Calculated properties

Crystal & System & Method & Remark & Mean static electronic polarizability [Å³] \\
\hline
gaseous Mg(thd) & name: (2,2,6,6-tetramethyl-3,5-heptanedionato)magnesium & ωB97M-V without VV10//ωB97X-D3(BJ) & not checked against measurements & 29.3 \\
gaseous TiBr & name: titanium monobromide & ωB97M-V without VV10//ωB97X-D3(BJ) & not checked against measurements & 16.6 \\
gaseous BMe2F & name: fluorodimethylborane & ωB97M-V without VV10//ωB97X-D3(BJ) & not checked against measurements & 6.05 \\
gaseous MoO2F & name: fluorodioxomolybdenum & ωB97M-V without VV10//ωB97X-D3(BJ) & not checked against measurements & 6.35 \\
gaseous GaEtCl2 & name: dichloro(ethyl)gallium & ωB97M-V without VV10//ωB97X-D3(BJ) & not checked against measurements & 12.1 \\
gaseous PbBr2 & name: lead dibromide & ωB97M-V without VV10//ωB97X-D3(BJ) & not checked against measurements & 13.3 \\
gaseous CoH(CO)4 & name: tetracarbonylhydridocobalt & ωB97M-V without VV10//ωB97X-D3(BJ) & not checked against measurements & 13.0 \\
gaseous SbMe2(iPr) & name: isopropyldimethylantimony & ωB97M-V without VV10//ωB97X-D3(BJ) & not checked against measurements & 16.4 \\
gaseous CrBr & name: chromium monobromide & ωB97M-V without VV10//ωB97X-D3(BJ) & not checked against measurements & 9.72 \\
gaseous Sn(dmamp) & name: (1-dimethylamino-2-methyl-2-propoxo)tin & ωB97M-V without VV10//ωB97X-D3(BJ) & not checked against measurements & 20.6 \\
gaseous TiCp(NH2)2 & name: diamido(cyclopentadienyl)titanium & ωB97M-V without VV10//ωB97X-D3(BJ) & not checked against measurements & 15.6 \\
gaseous AsMe & name: methylarsenic & ωB97M-V without VV10//ωB97X-D3(BJ) & not checked against measurements & 6.93 \\
gaseous GaF3(NHMe2) & name: (dimethylamine)trifluorogallium & ωB97M-V without VV10//ωB97X-D3(BJ) & not checked against measurements & 8.80 \\
gaseous CoMe(CO)2 & name: dicarbonyl(methyl)cobalt & ωB97M-V without VV10//ωB97X-D3(BJ) & not checked against measurements & 11.2 \\
gaseous MoO2(OH)2 & name: dihydroxodioxomolybdenum & ωB97M-V without VV10//ωB97X-D3(BJ) & not checked against measurements & 7.74 \\
gaseous Mo(NtBu)2H & name: bis(tert-butylimido)hydridomolybdenum & ωB97M-V without VV10//ωB97X-D3(BJ) & not checked against measurements & 25.2 \\
gaseous Ti(NH2)2(NMe2) & name: diamido(dimethylamido)titanium & ωB97M-V without VV10//ωB97X-D3(BJ) & not checked against measurements & 14.2 \\
gaseous SnOBr2 & name: dibromooxotin & ωB97M-V without VV10//ωB97X-D3(BJ) & not checked against measurements & 12.8 \\
gaseous GeMe3(NCO) & name: (isocyanato)trimethylgermane & ωB97M-V without VV10//ωB97X-D3(BJ) & not checked against measurements & 13.2 \\
gaseous Al(NH3) & name: amminealuminium & ωB97M-V without VV10//ωB97X-D3(BJ) & not checked against measurements; a structure keeps a stray imaginary mode & 16.7 \\
gaseous PMe2 & name: dimethylphosphorus & ωB97M-V without VV10//ωB97X-D3(BJ) & not checked against measurements & 8.19 \\
gaseous OsO2Cl & name: chlorodioxoosmium & ωB97M-V without VV10//ωB97X-D3(BJ) & not checked against measurements & 8.37 \\
gaseous BF3(OH2) & name: aquatrifluoroboron & ωB97M-V without VV10//ωB97X-D3(BJ) & not checked against measurements & 3.72 \\
gaseous Ge(allyl)2 & name: bis(allyl)germanium & ωB97M-V without VV10//ωB97X-D3(BJ) & not checked against measurements & 16.3 \\
gaseous Mo(dmae) & name: (2-dimethylaminoethoxo)molybdenum & ωB97M-V without VV10//ωB97X-D3(BJ) & not checked against measurements & 21.2 \\
gaseous NbF4(NCO) & name: tetrafluoro(isocyanato)niobium & ωB97M-V without VV10//ωB97X-D3(BJ) & not checked against measurements & 9.73 \\
gaseous Al(MeCp)Me & name: methyl(methylcyclopentadienyl)aluminium & ωB97M-V without VV10//ωB97X-D3(BJ) & not checked against measurements & 17.8 \\
gaseous AsF5 & name: arsenic pentafluoride & ωB97M-V without VV10//ωB97X-D3(BJ) & not checked against measurements & 4.70 \\
gaseous Ta(OH)4 & name: tetrahydroxotantalum & ωB97M-V without VV10//ωB97X-D3(BJ) & not checked against measurements & 9.31 \\
gaseous MoF2 & name: molybdenum difluoride & ωB97M-V without VV10//ωB97X-D3(BJ) & not checked against measurements & 6.54 \\
gaseous PH2(NHMe) & name: (methylamino)phosphine & ωB97M-V without VV10//ωB97X-D3(BJ) & not checked against measurements & 7.53 \\
gaseous InMe3(OMe2) & name: (dimethyl ether)trimethylindium & ωB97M-V without VV10//ωB97X-D3(BJ) & not checked against measurements & 16.3 \\